DFT results

compound & case & functional & remark & result \\
\hline
gas-phase reaction Y(SH)3 → Y(SH)2 + SH & - & a collision-limit estimate on PBE0-D3(BJ) & not checked against measurements & log10 of the upper limit to the high-pressure-limit rate constant (s⁻¹) at 200 °C -25.5; log10 of the upper limit to the high-pressure-limit rate constant (s⁻¹) at 300 °C -18.0; log10 of the upper limit to the high-pressure-limit rate constant (s⁻¹) at 400 °C -12.7 \\
gas-phase reaction SnF2(OH)2 → SnF2(OH) + OH & - & a collision-limit estimate on ωB97M(2)//PBE0-D3(BJ) & not checked against measurements & log10 of the upper limit to the high-pressure-limit rate constant (s⁻¹) at 200 °C -22.5; log10 of the upper limit to the high-pressure-limit rate constant (s⁻¹) at 300 °C -15.4; log10 of the upper limit to the high-pressure-limit rate constant (s⁻¹) at 400 °C -10.5 \\
gas-phase reaction In(CH2Ph)Cl2 → InCl2 + CH2Ph & - & a collision-limit estimate on r2SCAN-D4//PBE0-D3(BJ) & not checked against measurements & log10 of the upper limit to the high-pressure-limit rate constant (s⁻¹) at 200 °C -1.0; log10 of the upper limit to the high-pressure-limit rate constant (s⁻¹) at 300 °C 2.6; log10 of the upper limit to the high-pressure-limit rate constant (s⁻¹) at 400 °C 5.1 \\
gas-phase reaction Ru(PhEt)(dmbd) → Ru(PhEt) + dmbd & PhEt: ethylbenzene, dmbd: 2,3-dimethylbutadiene & a collision-limit estimate on CCSD(T)//PBE0-D3(BJ) & not checked against measurements & log10 of the upper limit to the high-pressure-limit rate constant (s⁻¹) at 200 °C -21.3; log10 of the upper limit to the high-pressure-limit rate constant (s⁻¹) at 300 °C -14.0; log10 of the upper limit to the high-pressure-limit rate constant (s⁻¹) at 400 °C -8.8 \\
gas-phase reaction [SbF3]2 → 2 SbF3 & - & a collision-limit estimate on ωB97M-V//PBE0-D3(BJ) & not checked against measurements; the dimer is a loose pair & log10 of the upper limit to the high-pressure-limit rate constant (s⁻¹) at 200 °C 12.2 \\
gas-phase reaction LaCp2(NHtBu) → LaCp2 + NHtBu & - & a collision-limit estimate on ωB97M-V//PBE0-D3(BJ) & not checked against measurements & log10 of the upper limit to the high-pressure-limit rate constant (s⁻¹) at 200 °C -22.6; log10 of the upper limit to the high-pressure-limit rate constant (s⁻¹) at 300 °C -15.3; log10 of the upper limit to the high-pressure-limit rate constant (s⁻¹) at 400 °C -10.1 \\
the gas-phase reaction Sc(NMe2)3 → Sc(NMe2)2 + NMe2 & - & a collision-limit estimate on r2SCAN-D4//PBE0-D3(BJ) & not checked against measurements & log10 of the upper limit to the high-pressure-limit rate constant (s⁻¹) at 200 °C -17.5; log10 of the upper limit to the high-pressure-limit rate constant (s⁻¹) at 300 °C -10.9; log10 of the upper limit to the high-pressure-limit rate constant (s⁻¹) at 400 °C -6.4 \\
the gas-phase reaction Ir(allyl)(cod) → Ir(cod) + allyl & cod: 1,5-cyclooctadiene & a collision-limit estimate on ωB97M(2)//PBE0-D3(BJ) & not checked against measurements & log10 of the upper limit to the high-pressure-limit rate constant (s⁻¹) at 200 °C -24.9; log10 of the upper limit to the high-pressure-limit rate constant (s⁻¹) at 300 °C -17.0; log10 of the upper limit to the high-pressure-limit rate constant (s⁻¹) at 400 °C -11.5 \\